Calculations on α-Ta(100) on top of cubic barium zirconate (100) with r2SCAN+rVV10 with HSE06 band edges (remark: this method failed a lab check: a barrier's change between two metals on one substrate) yield a barrier height ΦBn of 0.820 eV and a barrier height ΦBp of 3.86 eV.

With r2SCAN+rVV10, we obtain for a MAX-phase Ti2AlN(0001)/hexagonal titanium(0001) stack an ideal work of separation of 4.97 J/m^2, a minimum distance across the interface d_min of 2.89 Å and a contact potential Vc of 0.188 eV.

Calculations on a rhombohedral LiPb(11-20)/tetragonal MnIr(110) stack with r2SCAN+rVV10 yield an ideal work of separation of 2.58 J/m^2, a minimum distance across the interface d_min of 2.67 Å and a contact potential Vc of -1.03 eV.

Calculations on an orthorhombic iridium monosilicide (101)/hexagonal BaAg5(10-10) stack with r2SCAN+rVV10 yield an ideal work of separation of 1.92 J/m^2, a minimum distance across the interface d_min of 2.52 Å and a contact potential Vc of 2.42 eV.

With r2SCAN+rVV10, we obtain for monoclinic LiSr2ReN4 (space group P21/m, #11) a bulk elastic modulus of 87 GPa.

With r2SCAN+rVV10, we obtain for a hexagonal Ru7B3(11-20)/orthorhombic LiC(101) stack (remark: this method failed a lab check: work of separation) an ideal work of separation of 1.94 J/m^2.

Calculations on a hexagonal rhenium(0001)/cubic beryllium selenide (111)A stack with r2SCAN+rVV10 yield a minimum distance across the interface d_min of 2.37 Å and a dipole potential step across the interface of 1.44 eV.

Calculations on a cubic YZn(110)/rhombohedral KLaTe2(10-14) stack with r2SCAN+rVV10 yield a minimum distance across the interface d_min of 3.06 Å and a dipole potential step across the interface of 0.527 eV.

Calculations on PtSeTe/tungsten diselenide bilayer with r2SCAN+rVV10 yield an interlayer binding energy of 15.8 meV/Å², a vdW gap width of 3.68 Å and an interlayer dipole step of -0.0117 eV.

Calculations on the orthorhombic SrSi6N8(010)/monoclinic HZO(001) [ferroelectric hafnia (100)] interface with r2SCAN+rVV10 with HSE06 band edges yield a VBO (film relative to the substrate) of 2.52 eV and a CBO (film relative to the substrate) of 1.25 eV.

With HSE06+SOC, we obtain for the zinc oxide/MgxZn1−xO (x = 0.125) heterojunction on In0.3125Al0.6875N(0001) (remark: this method failed a lab check: barrier for holes) a VBO (first layer relative to the second layer) of 0.100 eV.

Calculations on a rhombohedral trinickel diselenide (10-11)/hexagonal tungsten diselenide (0001) stack with r2SCAN+rVV10 (remark: this method failed a lab check: work of separation) yield an ideal work of separation of 0.387 J/m^2.

With HSE06+SOC, we obtain for InAs0.5P0.5/InAs on InP(001) a CBO (second layer relative to the first layer) of -0.243 eV, a VBO (first layer relative to the second layer) of -0.273 eV, a computed band gap Eg of the first layer of 0.834 eV and a computed band gap Eg of the second layer of 0.319 eV.

With r2SCAN+rVV10, we obtain for a tetragonal CsAgO(110)/cubic zirconia(111) stack an ideal work of separation of 0.370 J/m^2, a minimum distance across the interface d_min of 3.13 Å and a dipole potential step across the interface of -1.19 eV.

Calculations on the rhombohedral barium hexafluorostannate (01-12)/silica(001) (I-42d) interface, fit 2 with r2SCAN+rVV10 with HSE06 band edges yield a VBO (film relative to the substrate) of -1.59 eV and a CBO (film relative to the substrate) of -1.66 eV.

Calculations on tetragonal Nb4Sn3 (space group I4/mmm, #139) with DFT-r2SCAN yield a work of adhesion Wad on Zn(0001) (r2SCAN) of 0.53 J/m^2, an interface energy γ_int with the (0001) face of zinc from r²SCAN of 0.45 J/m^2 and a r2SCAN wetting ratio with Zn(0001) of 0.685.

With r2SCAN+rVV10, we obtain for an ε-GaSe(0001)/β-ZrMo2O8(20-1) stack an ideal work of separation of 0.219 J/m^2, a minimum distance across the interface d_min of 2.95 Å and a dipole potential step across the interface of -0.244 eV.

With r2SCAN+rVV10 with HSE06 band edges, we obtain for molybdenum ditelluride/tungsten diselenide bilayer a CBO (top layer relative to the bottom layer) of -0.228 eV.

With r2SCAN+rVV10, we obtain for an orthorhombic Ru2Si(001)/ilmenite-type calcium stannate (01-12) stack, fit 2 a minimum distance across the interface d_min of 1.67 Å and a dipole potential step across the interface of 1.05 eV.

Calculations on an AlB2-type yttrium disilicide (10-11)/tetragonal InGaSb2(100) [zincblende (110)] stack with r2SCAN+rVV10 (remark: this method failed a lab check: work of separation) yield an ideal work of separation of 0.837 J/m^2.

Calculations on a rutile iridium oxide (101)/orthorhombic silver(III) oxide (010) stack, fit 2 with r2SCAN+rVV10 yield a minimum distance across the interface d_min of 1.81 Å and a dipole potential step across the interface of -1.03 eV.

Calculations on the tetragonal lead titanate (100)/cubic zinc sulfide (110) interface with r2SCAN+rVV10 with HSE06 band edges yield a VBO (film relative to the substrate) of -0.213 eV and a CBO (film relative to the substrate) of -0.759 eV.

With HSE06+SOC, we obtain for In0.25Ga0.75As/GaAs0.5625Sb0.4375 on InP(001) a CBO (second layer relative to the first layer) of 0.336 eV, a VBO (first layer relative to the second layer) of -0.254 eV, a computed band gap Eg of the first layer of 0.609 eV and a computed band gap Eg of the second layer of 0.690 eV.

With r2SCAN with hybrid band edges, we obtain for an a-Hf0.5Si0.5O1.22N0.52/4H-SiC gate stack (remark: a learned potential made the glass; this method failed a lab check: barrier for electrons) an electron injection barrier of 1.00 eV.

With r2SCAN+rVV10, we obtain for an α-ZnAl2S4(110)/hexagonal indium(III) selenide (10-10) stack an ideal work of separation of 0.607 J/m^2, a minimum distance across the interface d_min of 2.42 Å and a dipole potential step across the interface of 0.149 eV.

With r2SCAN+rVV10 with HSE06 band edges, we obtain for the orthorhombic InGaN2(100) [wurtzite (11-20)]/rhombohedral barium titanate (11-20) interface a VBO (film relative to the substrate) of 1.84 eV and a CBO (film relative to the substrate) of -0.232 eV.

Calculations on R-3m RbLaO2(10-14) on I-42d CuGaSe2(110) with r2SCAN+rVV10 with HSE06 band edges yield a VBO (film relative to the substrate) of -1.12 eV and a CBO (film relative to the substrate) of 2.26 eV.

With r2SCAN+rVV10, we obtain for a perovskite yttrium scandate (110)/foordite tin niobate (100) stack an ideal work of separation of 1.11 J/m^2, a minimum distance across the interface d_min of 2.16 Å and a dipole potential step across the interface of -1.04 eV.

Calculations on the palladium(111)/yttrium orthosilicate (−111) interface with r2SCAN+rVV10 with HSE06 band edges yield a barrier height ΦBn of 3.71 eV.

Calculations on a cubic calcium fluoride (110)/orthorhombic Bi2GeO5(100) stack with r2SCAN+rVV10 yield an ideal work of separation of 0.620 J/m^2, a minimum distance across the interface d_min of 2.35 Å and a dipole potential step across the interface of -1.88 eV.

With r2SCAN+rVV10, we obtain for Im-3m Cr(100) on I4/mcm Ta2B(001) an ideal work of separation of 4.35 J/m^2, a minimum distance across the interface d_min of 2.51 Å and a contact potential Vc of -1.23 eV.

Calculations on single-layer gallium telluride supported on ruthenium dioxide (110) with r2SCAN+rVV10 yield an energy per unit area to separate the interface into unrelaxed slabs of 0.422 J/m^2, a height of the monolayer above the substrate surface of 2.36 Å, a contact work function of 5.47 eV and a ΔE_vac on adding the sheet of -0.573 eV.